Calculated properties

B₂PN [P4̄m2], under biaxial strain of -2.4% in the (001) plane by DFT-r2SCAN → CBM effective mass 0.28 mₑ
Rb2CsScF6 [I4/m] by DFT (LDA) → CBM effective mass 0.49 mₑ
W₄S₇Se [P3m1], uniaxial strain ε = -3% along [112̄0] by DFT-r2SCAN (remark: doubtful) → CBM effective mass 0.55 mₑ
Cd₇HgSe₈ [P3m1] by LAK → CBM effective mass 0.10 mₑ
orthorhombic perovskite magnesium metagermanate, under biaxial strain of +0.5% in the (001) plane by DFT (LDA) → CBM effective mass 0.37 mₑ
Sr₂HfTiO₆ [Amm2], shear strain of +4.5% between the [001] and [100] directions by DFT-PBEsol → CBM effective mass 2.18 mₑ
WMo₃S₃Se₅ [P3m1], under biaxial strain of -3.6% in the (0001) plane by DFT (LDA) (remark: doubtful: the gap is so narrow that the bands may be inverted) → CBM effective mass 0.50 mₑ
orthorhombic bismuth(III) fluoride by DFT-PBE → CBM effective mass 1.15 mₑ
ScGaAlN₃ [I4mm] by revPBE (remark: doubtful) → CBM effective mass 0.30 mₑ
Cu₅Cl₄Br [I4/mmm] by DFT-PBE → CBM effective mass 0.24 mₑ
GeSc₂Se₂Te₂ [I4̄m2], under biaxial strain of -2% in the (001) plane by DFT-PBE (remark: doubtful: the gap is so narrow that the bands may be inverted) → CBM effective mass 0.44 mₑ
In₂GaYN₄ [Pm], pressure: 3 GPa by GLLB-SC → CBM effective mass 0.16 mₑ
smithsonite (ZnCO3) [R-3c], -1.5% biaxial strain in the (10-10) plane by DFT-PBEsol → CBM effective mass 0.68 mₑ
Sc₂InGaO₆ [R3], under biaxial strain of -0.75% in the (0001) plane by GLLB-SC → CBM effective mass 0.50 mₑ
YAlO₃ (yttrium monoaluminate) [R32], uniaxial strain ε = +1.2% along [11̄00] by DFT-PBE → CBM effective mass 0.50 mₑ
BaSrTi₂O₆ (BST 50/50) [P4mm] by DFT-PBEsol → CBM effective mass 0.57 mₑ
ZrTi₃O₈ [Cm], pressure: 10 GPa by DFT-PBE (remark: doubtful) → CBM effective mass 2.08 mₑ
Ga7P2As5 [R3m] by DFT (LDA) → CBM effective mass 0.05 mₑ
HfZr₂SiO₈ [P2/m], at the lattice parameters of HfZr₂TiO₈ by rSCAN → CBM effective mass 0.89 mₑ
AgNbO3 [Pm-3m], on the lattice of NaNbO3 by DFT-PBE → CBM effective mass 0.39 mₑ
ScGa₂Al₂N₅ [P1̄] by DFT-PBEsol → CBM effective mass 0.50 mₑ
Cs₄CdPb₃Br₁₂ [Im3̄m] by DFT-PBEsol → CBM effective mass 0.28 mₑ
GeSi5 [Pmma], -2.4% uniaxial strain along [010] by GFN1-xTB (tight binding) (remark: doubtful: the gap is so narrow that the bands may be inverted) → CBM effective mass 0.35 mₑ
In₅AlP₅As [P3m1], uniaxial strain ε = +0.8% along [11̄00] by DFT-PBEsol → CBM effective mass 0.05 mₑ
HfO2 [Pca21], +3% uniaxial strain along [100] by DFT-PBE (remark: doubtful) → CBM effective mass 1.44 mₑ
α-dimagnesium silicate, uniaxially strained by +1.5% along [100], zero transverse strain by DFT-PBE → CBM effective mass 0.40 mₑ
Ga₃B₂N₅ [I4̄m2], shear strain of +3% between the [001] and [110] directions by LAK → CBM effective mass 0.33 mₑ
alpha-trigermanium tetranitride by DFT-PBEsol → CBM effective mass 0.25 mₑ
Ta₃VO₁₀ [Pm] by GLLB-SC (remark: doubtful) → CBM effective mass 2.81 mₑ
K2AgBi [Cmcm], +1.5% uniaxial strain along [100] by GLLB-SC → CBM effective mass 0.21 mₑ
ZrNBr (zirconium nitride bromide) [Pmmn], at the lattice parameters of ZrNI by LDA (VWN) → CBM effective mass 0.42 mₑ
MgCdZnSe₃ [P3m1], at the lattice parameters of MgCdZnS₃ by WC → CBM effective mass 0.13 mₑ